DFT results

Calculations on NpSi$_3$ in P4/mmm, No. 123 with PBEsol yield a density of 8.573 g/cm³, a mean distance to the nearest neighbour of 2.797 Å, a lattice constant a of 3.979 Å, a lattice constant c of 3.931 Å and a mean distance from the Si site to its 12 nearest neighbours of 2.802 Å.
With r²SCAN, we obtain for Sc$_2$NiGa in P4/mmm, No. 123 a density of 5.268 g/cm³, a mean distance to the nearest neighbour of 2.784 Å, a lattice constant a of 3.238 Å, a lattice constant c of 6.562 Å and a mean distance from the Ni site to its 8 nearest neighbours of 2.749 Å.
Calculations on Tl4RuO4 in C2/m with r²SCAN yield a density of 8.666 g/cm³, a mean distance to the nearest neighbour of 2.140 Å, a lattice constant a of 10.87 Å, a lattice constant b of 5.748 Å, a lattice constant c of 7.747 Å and a β of the conventional cell of 128.9 °.
With PBEsol, we obtain for Cd$_3$SeTe$_2$ in C222, No. 21 a density of 6.575 g/cm³, a mean distance to the nearest neighbour of 2.747 Å, a lattice constant a of 4.486 Å, a lattice constant b of 7.531 Å and a mean distance from the Cd site to its first shell of neighbours of 2.747 Å.